Computed values

r2SCAN gives Pb5CdSe6 [C2/m] a cell volume per atom of 28 Å3/atom. LDA predicts that PdTaF6 [Fm-3m] has a density of states within about 0.2 eV of the Fermi energy of 0.946 states/eV per atom. PBEsol gives SnGeSe4 [P-42c] an electron band mass of 0.11 mₑ. MACE-MPA-0 (machine-learned potential) gives InNi8CuSn2 [P3m1] a frequency of the lowest Γ-point optical mode (negative values denote imaginary frequencies) of 45.43 cm-1. PBEsol gives CuSbTe3 [Cmc2_1] a cell volume per atom of 30 Å3/atom. PBEsol predicts that Zn6SnS3Se4 [Cm] has a calculated energy gap of 1.8 eV. PET-OMAD-S (machine-learned potential) predicts that V4Al3 [I4/mmm] has a Voigt–Reuss–Hill shear modulus of 57.17 GPa, a Hill-averaged Young's modulus of 150.5 GPa, a C11 of 178.2 GPa, a C12 of 140.3 GPa, a C13 of 94.75 GPa and a C33 of 211.7 GPa. PBEsol predicts that CaTiN2 [Pmmn] has an incompressibility of 129 GPa.